the reaction HCOOH* → CHOH* + O* on Ru(0001) precovered with 3.1 Me-amd per nm², 1.59 nm² cell, Me-amd: N,N'-dimethylacetamidinate | optB88-vdW//rev-vdW-DF2 (remark: the same calculation in rev-vdW-DF2 missed its lab check on clean surfaces' barriers; it binds differently on the clean surface; the clean surface's cell may differ in width) | energy of the transition state less that on the clean surface, both relative to the gas: 0.51 eV
dissociation CH3* → CH2* + H* on the mixed Co/Si-terminated CoSi(100) surface precovered with 6.8 CH3 per nm², 1.17 nm² cell | rev-vdW-DF2 (remark: this method missed its lab check on clean surfaces' barriers) | energy of the transition state less that on the clean surface, both relative to the gas: 0.70 eV
surface Al(C2H5)3 splitting into Al(C2H5)2 and C2H5, all adsorbed, on Al/Sc-terminated Al3Sc(111) precovered with 5.2 I per nm², 1.16 nm² cell | optB88-vdW//rev-vdW-DF2 (remark: the same calculation in rev-vdW-DF2 missed its lab check on clean surfaces' barriers; the saddle has no imaginary mode on a rigid slab; it binds differently on the clean surface) | energy of the transition state less that on the clean surface, both relative to the gas: 0.80 eV
the reaction TiCpCl3* → TiCpCl2* + Cl* on Al-terminated γ-TiAl(110) precovered with 3.7 CH3CH(CH2)CH3 per nm², 1.37 nm² cell | optB88-vdW//rev-vdW-DF2 (remark: the same calculation in rev-vdW-DF2 missed its lab check on clean surfaces' barriers; the barrier may be too high, as the path starts above the reactants' lowest state; the surface itself rearranges; the layer rearranges into a higher form than its reference, and a lower one may exist; may include a further rebuilding of the surface; it binds differently on the clean surface; the clean surface's value is doubtful) | energy of the transition state less that on the clean surface, both relative to the gas: 0.93 eV
reaction Ru(dmbd)(CO)3* → Ru(CO)3* + dmbd* on Al-terminated RuAl(100) precovered with 16.1 H per nm², 1.61 nm² cell, dmbd: 2,3-dimethylbutadiene | r²SCAN+rVV10//rev-vdW-DF2 (remark: the same calculation in rev-vdW-DF2 missed its lab check on clean surfaces' barriers; DFT didn't follow the whole path; the clean surface's value is doubtful; it binds differently on the clean surface) | energy of the transition state less that on the clean surface, both relative to the gas: -1.62 eV
CH3OH* → CH2OH* + H* on Rh(111) at a MeCp precoverage of 1.9 nm⁻², 1.57 nm² cell | optB88-vdW//rev-vdW-DF2 (remark: the same calculation in rev-vdW-DF2 missed its lab check on clean surfaces' barriers; it binds differently on the clean surface; the clean surface's cell may differ in width) | energy of the transition state less that on the clean surface, both relative to the gas: 0.03 eV
MoCl5(a) → MoCl4(a) + Cl(a) on the Mo(321) surface with a preadsorbed hydrogen density of 10.8 atoms/nm², 1.11 nm² cell | RPBE//rev-vdW-DF2 (remark: the saddle has no imaginary mode on a rigid slab; the layer rearranges into a higher form than its reference, and a lower one may exist; the clean surface was searched harder than the layer; the clean surface's value is doubtful; further bonds break past the saddle) | energy of the transition state less that on the clean surface, both relative to the gas: 2.15 eV
dissociation of adsorbed Al(CH3)2Cl into adsorbed Al(CH3)2 and Cl on PF3-precovered Al/Co-terminated CoAl(110) (3.3 PF3/nm²), 0.91 nm² cell | RPBE//rev-vdW-DF2 (remark: the saddle is mainly another motion than the bond's breaking; the clean surface's value is doubtful; the top lies below the separated reactants or products) | energy of the transition state less that on the clean surface, both relative to the gas: 0.96 eV